Ti2CoRh in P4/mmm / r²SCAN / density 7.61 g/cm^3 / ΔE vs. competing phases -5 meV atom⁻¹ / crystal binding energy relative to isolated atoms 5.48 eV per atom / D(EF) 0.64 per eV per atom
HoIrSi in Pnma / r²SCAN / density 12.12 g/cm^3 / ΔE vs. competing phases -32 meV atom⁻¹ / D(EF) 0.33 per eV per atom